Calculated properties

Task: estimate the optB88-vdW//PBE0-D3(BJ) result for the gas-phase reaction Al(MeCp)(CH3)2 → Al(MeCp)(CH3) + CH3 (remark: not checked against measurements).
Answer: enthalpy change for the reaction at 298 K 303.7 kJ mol⁻¹

Task: estimate the PBEsol result for wurtzite GaN with Ca on 4.17% of the cation sites and Ta on 2.08% of the cation sites (stress-free, one quasi-random Ga45Ca2TaN48 cell) (remark: not checked against measurements).
Answer: squared thickness-mode coupling factor k_t² 1.9 %

Task: estimate the RPBE//rev-vdW-DF2 result for CHC adsorbed on Ru(0001) (slab area 1.02 × 10⁻¹⁴ cm² per cell).
Answer: average formation energy per adsorbate at a coverage of 1.0 nm⁻², relative to gas-phase CH4 and H2 2.58 eV, average formation energy per adsorbate at a coverage of 2.9 nm⁻², relative to gas-phase CH4 and H2 2.66 eV, average formation energy per adsorbate at a coverage of 3.9 nm⁻², relative to gas-phase CH4 and H2 2.72 eV, average formation energy per adsorbate at a coverage of 4.9 nm⁻², relative to gas-phase CH4 and H2 2.90 eV, average formation energy per adsorbate at a coverage of 5.9 nm⁻², relative to gas-phase CH4 and H2 3.01 eV and average formation energy per adsorbate at a coverage of 6.9 nm⁻², relative to gas-phase CH4 and H2 3.17 eV

Task: estimate the r²SCAN with semicore states result for a Zn atom (bonded to 4 O at 1.96 to 2.07 Å) in amorphous In-Ga-Zn-O (In:Ga:Zn = 3:1:2) (melt-quench model no. 3, without defects) (remark: such values missed their lab check; a learned potential made the glass).
Answer: zinc-67 quadrupolar coupling C_Q 19.9 MHz

Q: What does HSE06 give for an O vacancy with added NH near the interface of amorphous Al2O3 on amorphous InGaZnO4 (5.1 Å into the amorphous Al2O3 from interface 1) (remark: one site in one model; this method missed its lab check)?
A: The thermodynamic transition level ε(+2/0) relative to the valence band maximum of amorphous InGaZnO4 is 1.11 eV.

Task: estimate the RPBE//rev-vdW-DF2 result for the reaction W(OH)F4* → WOF4* + H* on W(110).
Answer: forward activation barrier from the adsorbed reactant 0.66 eV

Task: estimate the ωB97X-D3(BJ) result for gaseous TaO(OH)2⁻ (singlet, anion of: dihydroxooxotantalum).
Answer: shortest Ta–O bond length (central atom to ligand) 1.745 Å, largest Ta–O separation between centre and ligand 1.962 Å, narrowest O–Ta–O angle 116 deg and ∠(O–Ta–O)_max 128 deg

Task: estimate the PBEsol result for a perovskite SrTiO3 supercell of 4 formula units with 2 Sr replaced by Gd and another 1 Sr removed (cell relaxed to zero stress, most favorable configuration found, in space group Pm, pseudocubic coordinate system with a ≤ b ≤ c) (remark: the same calculation in r2SCAN+rVV10 missed its lab check; the cell is polar, so this may be a frozen ferroelectric's response; omits the quantum motion that keeps real SrTiO3 non-polar).
Answer: soft TO mode frequency for E ∥ a 95 cm-1, frequency of the b-polarised soft phonon 177 cm-1, soft-mode frequency (E ∥ c) 128 cm-1, a-axis soft-mode contribution normalized to the a-axis ionic dielectric constant 0.11, soft-mode fraction of the ionic dielectric constant along b 0.14 and fractional soft-mode contribution to ε_ion along c 0.41